Computed values

According to r2SCAN, V2RhPt5 (space group Pbam) has a DOS at the Fermi level of 0.92 per eV per atom.
At the r2SCAN level, NiB (space group I41/amd) shows a DOS at the Fermi level of 0.62 per eV per atom.
According to r2SCAN, Sc4Mg3Ag (space group P4/mmm) has a DOS at the Fermi level of 0.75 per eV per atom.
According to r2SCAN, Pt5Cu2 (space group C2/c) has a DOS at the Fermi level of 0.91 per eV per atom.
According to r2SCAN, FePd2Se2 (space group Ibam) has a DOS at the Fermi level of 0.47 per eV per atom.
According to r2SCAN+rVV10, GeAs (space group R3m) has a DOS at the Fermi level of 0.022 per eV per atom.
At the r2SCAN level, Sc3AgN (space group P4/mbm) shows a DOS at the Fermi level of 0.70 per eV per atom.
According to r2SCAN, Y3AuGa3Ge2 (space group P-62m) has a DOS at the Fermi level of 0.47 per eV per atom.
At the r2SCAN level, YMn4Ga4Al4 (space group I4/mmm) shows a DOS at the Fermi level of 0.46 per eV per atom.
According to r2SCAN, Zr2CrSi2 (space group C2/m) has a DOS at the Fermi level of 0.41 per eV per atom.
At the r2SCAN level, Ca2RhPt3Ga4 (space group P-4m2) shows a DOS at the Fermi level of 0.36 per eV per atom.
At the r2SCAN level, Sr2GaSn6 (space group Amm2) shows a DOS at the Fermi level of 0.29 per eV per atom.
At the r2SCAN level, RuRh5 (space group Cmmm) shows a DOS at the Fermi level of 1.10 per eV per atom.
According to r2SCAN, ordered Ag3In1.5Al0.5 (space group P2_1/m) has a DOS at the Fermi level of 0.30 per eV per atom.
At the r2SCAN+rVV10 level, Ca4GeBr5 (space group C2/m) shows a DOS at the Fermi level of 0.26 per eV per atom.
According to r2SCAN, Sr2Pt3Zn (space group P6_3/mmc) has a DOS at the Fermi level of 0.45 per eV per atom.
According to r2SCAN, Y3Mg3CuZnGa (space group P-6) has a DOS at the Fermi level of 0.67 per eV per atom.
According to r2SCAN, Ni2Rh2Ir (space group R-3m) has a DOS at the Fermi level of 1.20 per eV per atom.
At the r2SCAN level, La4RhSn (space group C2/c) shows a DOS at the Fermi level of 0.79 per eV per atom.
At the r2SCAN level, Gd2ReC2 (space group Pnma) shows a DOS at the Fermi level of 0.19 per eV per atom.
At the r2SCAN+rVV10 level, BiZr4Te3 (space group Pmmn) shows a DOS at the Fermi level of 0.59 per eV per atom.
According to r2SCAN, Y4AlSi3 (space group Pmm2) has a DOS at the Fermi level of 0.57 per eV per atom.
At the r2SCAN level, Y6Ru2Ga (space group Immm) shows a DOS at the Fermi level of 0.87 per eV per atom.
At the r2SCAN level, Bi2CuSnS5 (space group Cmc2_1) shows a DOS at the Fermi level of 0.34 per eV per atom.